First-principles data

HISS+SOC gives a 2D slab of ZrSnS3Se [Pmn21, no. 31] (1 layer) (remark: doubtful) an IP of 7.2 eV.
r²SCAN predicts that the (11-20) face of MgHgI2 [R-3m, no. 166] (10.2 Å film) has an IP of 5.7 eV.
GGA-PBEsol gives the (100) face of UPAs [P4/nmm, no. 129] (3.8 Å film) an IP of 5.4 eV.
HSE gives the (10-10) face of K2HF [R-3m, no. 166] (6.7 Å film) an IP of 3.4 eV.
LDA gives the (11-20) face of YAlCO [R-3m, no. 166] (6.9 Å film) an IP of 3.8 eV.
GGA-PBEsol gives the (11-20) face of InGa4PSb4 [R3m, no. 160] (6.4 Å film) an IP of 4.8 eV.
HISS+SOC predicts that the (11-20) face of HgZn4STe4 [R3m, no. 160] (8.5 Å film) has an IP of 5.8 eV.
BEEF-vdW gives the (11-20) face of NaCuBrI [P3m1, no. 156] (4.3 Å film) an IP of 5.2 eV.
HSE12 predicts that a sheet of ZrSeTe (remark: doubtful) has an IP of 5.3 eV.
HSE03 predicts that the (010) face of β-NaGaO2 (7.2 Å film) has an IP of 6.7 eV.
r²SCAN predicts that the (11-20) face of Hg2ZnSTe2 [P3m1, no. 156] (4.4 Å film) has an IP of 5.6 eV.
HSE gives the (100) face of Cs2TiClBr5 [I4mm, no. 107] (7.5 Å film) an IP of 7.2 eV.
mBEEF gives the (100) face of RbLi2F3 [Immm, no. 71] (3.8 Å film) an IP of 7.4 eV.
LDA gives the (100) surface of GaAl4P4As [Imm2] (7.8 Å film) an IP of 5.8 eV.
LDA gives a sheet of Sb2Te5 an IP of 5.2 eV.
HSE03 gives the (100) face of Rb4OBr2 [I4/mmm, no. 139] (10.8 Å film) an IP of 2.9 eV.
HSE12s predicts that a 2D slab of CrSeI [P21/m, no. 11] (1 layer) has an IP of 6.0 eV.
r²SCAN predicts that the (010) face of CaZnAs [C2/m, no. 12] (10.5 Å film) has an IP of 3.5 eV.
optB88-vdW gives a 2D slab of W2Mo3S6Se4 [Cm, no. 8] (1 layer) an IP of 5.8 eV.
LDA predicts that the (001) face of InGa2AlSe6 [C2/c, no. 15] (6.5 Å film) has an IP of 6.0 eV.
LDA predicts that a sheet of CuAlTe2 has an IP of 4.7 eV.
r2SCAN+rVV10 gives a sheet of SiBiTe3 [P-31m] (1 layer) an IP of 5.5 eV.
rVV10 gives a 2D slab of Hf2SnSe6 [C2/m, no. 12] (1 layer) an IP of 5.9 eV.
rVV10 gives a 2D slab of InGaSe2 [Pmm2, no. 25] (1 layer) an IP of 5.9 eV.
HSE predicts that the (010) surface of Mg2ZrO4 [C2/m] (8.3 Å film) has an IP of 5.3 eV.
rVV10 gives a 2D slab of Tl2O2ClBr [Pmm2, no. 25] (2 layers) (remark: doubtful) an IP of 7.7 eV.
r²SCAN predicts that the (110) surface of Cs2OsCl6 [Fm-3m] (10.8 Å film) has an IP of 5.4 eV.
r²SCAN predicts that the (001) surface of CsTlF2 [C2/m] (5.4 Å film) has an IP of 5.6 eV.
mTASK gives a 2D slab of Mg2Al2Se5 [P-3m1, no. 164] (1 layer) an IP of 5.1 eV.
HSE predicts that the (11-20) face of MgCd2S2Te [P3m1, no. 156] (8.5 Å film) has an IP of 6.0 eV.
GGA-PBEsol gives the (010) face of Ca2SnSe4 [Pbam, no. 55] (11.7 Å film) an IP of 5.2 eV.
AM05 gives the (11-20) face of CaAlSiH [P3m1, no. 156] (4.1 Å film) an IP of 3.7 eV.